Calculated properties

compound	case	method	remark	result
Al(CH3)2ClF* → Al(CH3)2F* + Cl* on Al/Rh-terminated RhAl(110)	-	rev-vdW-DF2	this method missed its lab check	energy barrier for the surface reaction from the adsorbed initial state 0.37 eV
reaction Ti(N(CH3)2)2Cl* → Ti(N(CH3)2)2* + Cl* on Si-terminated C49-TiSi2(021) (axes a < c < b)	-	rev-vdW-DF2	this method missed its lab check	energy barrier for the surface reaction from the adsorbed initial state 0.58 eV
decomposition of adsorbed cyclo[CH2CH2CHCHCH] to adsorbed cyclopentadiene and adsorbed H on Cu(111)	-	r2SCAN+rVV10//rev-vdW-DF2	the same calculation in rev-vdW-DF2 missed its lab check	energy barrier for the surface reaction from the adsorbed initial state 0.61 eV
dissociation of adsorbed CHC into adsorbed C2 and an adsorbed H atom on Ni-terminated δ-Ni2Si(100) (axes b < a < c)	-	RPBE//rev-vdW-DF2	-	energy barrier for the surface reaction from the adsorbed initial state 0.97 eV
reaction Si(CH3)2(N(C(CH3)(NCH3))(CH3))* → Me-amd* + Si(CH3)2* on Ni(111)	Me-amd: N,N'-dimethylacetamidinate	RPBE//rev-vdW-DF2	-	energy barrier for the surface reaction from the adsorbed initial state 0.26 eV
the reaction Ti(CH3NCH2)(N(CH3)2)* → Ti(N(CH3)2)* + CH3NCH2* on N/Ti-terminated TiN(100)	-	rev-vdW-DF2	this method missed its lab check; the top lies below the separated reactants or products	energy barrier for the surface reaction from the adsorbed initial state 2.05 eV
reaction Mo(CH2CHCH2)Cp(CO)2* → Mo(cyclo[CCHCHCHCH])(CH2CHCH2)(CO)2* + H* on Mo(110) precovered with 1.7 CH2CHCH2 per nm²	slab cell with a surface area of 1.75 nm²	optB88-vdW//rev-vdW-DF2	the same calculation in rev-vdW-DF2 missed its lab check on clean surfaces' barriers; an adsorbed state may be short-lived	energy barrier for the surface reaction from the adsorbed initial state 1.20 eV
H-transfer step from adsorbed CH2NH to the Ru(10-11) surface, CH2NH* → CH2N* + H*	-	r2SCAN+rVV10//rev-vdW-DF2	the same calculation in rev-vdW-DF2 missed its lab check	energy barrier for the surface reaction from the adsorbed initial state 1.15 eV; TS energy vs. gas-phase reactant -1.55 eV
CH3OH* -> CH2OH* + H* on PtSi(011) with Si termination, in the b < a < c setting	-	r2SCAN+rVV10//rev-vdW-DF2	the same calculation in rev-vdW-DF2 missed its lab check	energy barrier for the surface reaction from the adsorbed initial state 1.58 eV; TS energy vs. gas-phase reactant 0.55 eV
the reaction CCHCHCHC* → CHCHC* + CHC* on Al-terminated Al3Ta(110)	-	rev-vdW-DF2	this method missed its lab check	energy barrier for the surface reaction from the adsorbed initial state 1.53 eV
O2* dissociation to 2 O* on Si-terminated tetragonal MoSi2(112) in the presence of preadsorbed oxygen (12.1 atoms/nm²)	slab cell with a surface area of 1.24 nm²	rev-vdW-DF2	this method missed its lab check on clean surfaces' barriers; the surface itself rearranges; it may split as it lands; the layer has a lower arrangement that the search missed; the layer rearranges into a higher form than its reference, and a lower one may exist; may include a further rebuilding of the surface; the path may rise further; only an estimate, as no saddle converged	energy barrier for the surface reaction from the adsorbed initial state 0.79 eV
SiH2F* → SiHF* + H* on Ni/Si-terminated NiSi(111)	-	rev-vdW-DF2	this method missed its lab check	energy barrier for the surface reaction from the adsorbed initial state 0.41 eV
the reaction Ni(tmeda)Cl2* → Ni(CH3N(CH3)CH2CHN(CH3)CH3)Cl2* + H* on Al/Ni-terminated NiAl(110) precovered with 12.2 Al per nm²	1.64 nm² cell, tmeda: tetramethylethylenediamine	rev-vdW-DF2	this method missed its lab check on clean surfaces' barriers; an adsorbed state may be short-lived; it may split as it lands; the surface itself rearranges; only an estimate, as no saddle converged	energy barrier for the surface reaction from the adsorbed initial state 0.85 eV
dissociation of adsorbed cyclo[CH2CH2CH2CH2CH2CH] into cyclo[CH2CH2CH2CH2CHCH]* and H* on Rh(211)	-	r2SCAN+rVV10//rev-vdW-DF2	the same calculation in rev-vdW-DF2 missed its lab check; the slab's lower magnetic state isn't used	energy barrier for the surface reaction from the adsorbed initial state 0.12 eV
H-transfer step from adsorbed CCHCH2CHCCH2CH2CHO to the Ir(111) surface, CCHCH2CHCCH2CH2CHO* → CCHCH2CHCCH2CH2CO* + H*	-	optB88-vdW//rev-vdW-DF2	the same calculation in rev-vdW-DF2 missed its lab check	energy barrier for the surface reaction from the adsorbed initial state 0.20 eV
the reaction MoO2(NH2)Br* → MoO2(NH2)* + Br* on Mo/N-terminated β-Mo2N(001)	-	rev-vdW-DF2	this method missed its lab check	energy barrier for the surface reaction from the adsorbed initial state 0.26 eV
the reaction CH3N(CH2)CH2CHN(CH2)CH3* → CH3NCH2CHN(CH2)CH3* + CH2* on Co/Si-terminated CoSi(100)	-	optB88-vdW//rev-vdW-DF2	the same calculation in rev-vdW-DF2 missed its lab check	energy barrier for the surface reaction from the adsorbed initial state 1.07 eV
the reaction SiCl3CH2CHCH2* → CH2CHCH2* + SiCl3* on Si-terminated IrSi(011) (axes b < a < c)	-	rev-vdW-DF2	this method missed its lab check	energy barrier for the surface reaction from the adsorbed initial state 1.37 eV; TS energy vs. gas-phase reactant 0.07 eV
the reaction C2H2* → 2 CH* on Al-terminated θ-CuAl2(001)	-	optB88-vdW//rev-vdW-DF2	the same calculation in rev-vdW-DF2 missed its lab check; the surface itself rearranges	energy barrier for the surface reaction from the adsorbed initial state 1.19 eV; TS energy vs. gas-phase reactant -1.06 eV
Ta(CH3OH)(CH3O)N* decomposition to Ta(CH3O)N* and CH3OH* over the N-terminated (10-11) facet of epsilon-TaN	-	RPBE//rev-vdW-DF2	the barrier may be far too high, as the path may not begin at the reactant's lowest pose	energy barrier for the surface reaction from the adsorbed initial state 0.40 eV
CH3NCH* → CH3NC* + H* on the Al-terminated RuAl(100) surface	-	rev-vdW-DF2	this method missed its lab check	energy barrier for the surface reaction from the adsorbed initial state 0.98 eV
NH2* dissociation to NH* + H* on the (110) face of the γ phase of TiAl, Al-terminated	-	r2SCAN+rVV10//rev-vdW-DF2	the same calculation in rev-vdW-DF2 missed its lab check; the slab's lower magnetic state isn't used	energy barrier for the surface reaction from the adsorbed initial state 0.99 eV
reaction AlCpI* → AlI* + (Cp)* on Al-terminated Al3Ti(110)	-	rev-vdW-DF2	this method missed its lab check	energy barrier for the surface reaction from the adsorbed initial state 0.57 eV
SiH2Br2* → SiH2Br* + Br* on the Si-terminated NbSi2(10-12) surface	-	optB88-vdW//rev-vdW-DF2	the same calculation in rev-vdW-DF2 missed its lab check; it probably has a faster way to split	energy barrier for the surface reaction from the adsorbed initial state 0.17 eV; TS energy vs. gas-phase reactant -0.73 eV
reaction N(CH3)2* → CH3NCH2* + H* on Si-terminated ZrSi2(021) (axes c < a < b)	-	optB88-vdW//rev-vdW-DF2	the same calculation in rev-vdW-DF2 missed its lab check	energy barrier for the surface reaction from the adsorbed initial state 1.35 eV
decomposition of adsorbed SiH3N(C(CH3)(NCH(CH3)2))(CH(CH3)2) to adsorbed N,N'-diisopropylacetamidinate and adsorbed SiH3 on Co(0001)	iPr-amd: N,N'-diisopropylacetamidinate	optB88-vdW//rev-vdW-DF2	the same calculation in rev-vdW-DF2 missed its lab check; the path may rise further; it probably has a faster way to split; only an estimate, as no saddle converged; further bonds break past the saddle	energy barrier for the surface reaction from the adsorbed initial state 0.35 eV; TS energy vs. gas-phase reactant -0.36 eV
the reaction SiH2N(C(CH3)(NCH(CH3)2))(CH(CH3)2)* → iPr-amd* + SiH2* on Si-terminated NiSi2(111)	iPr-amd: N,N'-diisopropylacetamidinate	RPBE//rev-vdW-DF2	-	energy barrier for the surface reaction from the adsorbed initial state 0.63 eV
reaction Al(CH3)2(Cp)* → Al(CH3)2* + (Cp)* on Al/Co-terminated CoAl(110)	-	optB88-vdW//rev-vdW-DF2	the same calculation in rev-vdW-DF2 missed its lab check; a lower path, on which other bonds change too, may exist; further bonds break past the saddle	energy barrier for the surface reaction from the adsorbed initial state 0.18 eV; TS energy vs. gas-phase reactant -1.37 eV
dissociation of adsorbed SiI2OH into SiIOH* and I* on Si-terminated t-WSi2(112) (tetragonal)	-	RPBE//rev-vdW-DF2	the saddle has no imaginary mode on a rigid slab	energy barrier for the surface reaction from the adsorbed initial state 0.02 eV